nitrogen substituting for oxygen in amorphous InGaZnO<sub>4</sub> generated with a cooling rate of 270 K/ps, O site, original bond lengths 1.88 Å (Ga), 2.08 Å (In), 2.28 Å (Zn), 2.36 Å (In)
functional: HISS
remark: a learned potential made the glass; not checked against measurements, and a related check on crystals missed; one site in one model; includes a lasting rearrangement of the glass
transition level below conduction band (+1/-1): 1.65 eV
transition level above valence band (+1/-1): 1.86 eV